Relaxed structures from a DFT study of the reaction Ni(PF3)4* → Ni(PF3)3* + PF3* on Al/Ni-terminated NiAl(110) precovered with 21.9 Ni per nm²

They can include metastable forms and reference structures, such as a clean host or a free molecule. Learned potentials proposed many of the starting structures, and made any amorphous part.

A slab (Al56Ni92, net moment 5.9 μB), relaxed in rev-vdW-DF2 with the first 56 atoms held:
148
Lattice="14.112 0 0 -4.704 11.6418 0 0 0 27.5" pbc="T T F"
Ni 0 0 6
Ni 7.056 0 6
Al 4.704 0.832 6
Al 11.76 0.832 6
Ni 2.352 1.663 6
Ni 9.408 1.663 6
Al 0 2.495 6
Al 7.056 2.495 6
Ni 4.704 3.326 6
Ni 11.76 3.326 6
Al 2.352 4.158 6
Al 9.408 4.158 6
Ni 0 4.989 6
Ni 7.056 4.989 6
Al -2.352 5.821 6
Al 4.704 5.821 6
Ni 2.352 6.652 6
Ni 9.408 6.652 6
Al 0 7.484 6
Al 7.056 7.484 6
Ni -2.352 8.316 6
Ni 4.704 8.316 6
Al 2.352 9.147 6
Al 9.408 9.147 6
Ni 0 9.979 6
Ni 7.056 9.979 6
Al -2.352 10.81 6
Al 4.704 10.81 6
Ni 3.528 0 8.037
Ni 10.584 0 8.037
Al 1.176 0.832 8.037
Al 8.232 0.832 8.037
Ni 5.88 1.663 8.037
Ni 12.936 1.663 8.037
Al 3.528 2.495 8.037
Al 10.584 2.495 8.037
Ni 1.176 3.326 8.037
Ni 8.232 3.326 8.037
Al -1.176 4.158 8.037
Al 5.88 4.158 8.037
Ni 3.528 4.989 8.037
Ni 10.584 4.989 8.037
Al 1.176 5.821 8.037
Al 8.232 5.821 8.037
Ni -1.176 6.652 8.037
Ni 5.88 6.652 8.037
Al 3.528 7.484 8.037
Al 10.584 7.484 8.037
Ni 1.176 8.316 8.037
Ni 8.232 8.316 8.037
Al -1.176 9.147 8.037
Al 5.88 9.147 8.037
Ni -3.528 9.979 8.037
Ni 3.528 9.979 8.037
Al 1.176 10.81 8.037
Al 8.232 10.81 8.037
Al -0.035 2.454 10.043
Al 7.02 2.453 10.044
Ni 4.704 3.327 10.013
Ni 11.76 3.327 10.013
Al 2.386 4.199 10.041
Al 9.443 4.199 10.041
Al -0.015 7.471 10.046
Al 7.041 7.471 10.046
Al -2.337 10.824 10.046
Al 4.719 10.824 10.046
Ni 0.022 0.003 10.125
Ni 7.078 0.003 10.125
Al 4.724 0.822 10.062
Al 11.779 0.822 10.061
Ni 2.325 1.656 10.076
Ni 9.38 1.656 10.076
Ni 0.028 4.997 10.076
Ni 7.084 4.997 10.076
Al 4.686 5.832 10.06
Al 11.741 5.832 10.06
Ni 2.33 6.649 10.127
Ni 9.386 6.65 10.127
Ni -2.327 8.346 10.122
Ni 4.729 8.346 10.122
Al 2.352 9.147 10.063
Al 9.408 9.147 10.064
Ni -0.026 9.949 10.12
Ni 7.03 9.949 10.12
Ni 1.176 3.328 11.846
Ni 8.232 3.328 11.846
Ni 3.542 0.014 11.996
Ni 10.599 0.014 11.996
Al 3.513 2.512 12.001
Al 10.569 2.513 12.001
Al -1.16 4.142 12.001
Al 5.896 4.141 12.001
Ni -1.191 6.642 11.997
Ni 5.865 6.642 11.997
Ni 1.14 8.213 11.983
Ni 8.196 8.213 11.983
Ni -3.493 10.083 11.983
Ni 3.563 10.083 11.983
Ni 5.839 1.633 12.142
Ni 12.896 1.636 12.137
Ni 3.568 5.014 12.128
Ni 10.624 5.016 12.129
Al 3.529 7.554 12.098
Al 10.585 7.554 12.097
Al 1.174 10.739 12.093
Al 8.23 10.741 12.094
Al 1.187 0.927 12.358
Al 8.244 0.927 12.358
Al 1.167 5.729 12.362
Al 8.223 5.729 12.362
Al -1.177 9.148 12.43
Al 5.879 9.148 12.43
Ni 4.704 3.329 13.897
Ni 11.76 3.33 13.896
Ni 0.018 3.266 13.967
Ni 7.073 3.264 13.968
Ni 2.334 3.396 13.966
Ni 9.389 3.396 13.966
Ni 3.498 1.403 14.125
Ni 10.555 1.403 14.124
Ni -1.147 5.259 14.123
Ni 5.909 5.258 14.122
Ni 2.317 7.133 14.074
Ni 9.373 7.133 14.073
Ni -2.336 7.199 14.146
Ni -0.002 7.246 14.061
Ni 4.719 7.199 14.146
Ni 7.053 7.245 14.061
Ni -2.35 11.059 14.06
Ni -0.014 11.109 14.142
Ni 4.706 11.059 14.06
Ni 7.041 11.108 14.143
Ni 2.385 11.178 14.065
Ni 9.442 11.175 14.067
Ni -3.54 9.115 14.173
Ni 3.516 9.116 14.173
Ni 1.187 9.193 14.169
Ni 8.243 9.191 14.17
Ni 5.859 1.417 14.621
Ni 12.915 1.417 14.613
Ni 3.548 5.248 14.598
Ni 10.604 5.247 14.599
Ni 1.228 1.425 14.723
Ni 8.285 1.426 14.725
Ni 1.124 5.237 14.725
Ni 8.18 5.237 14.725
Ni -1.175 9.154 14.767
Ni 5.881 9.154 14.768
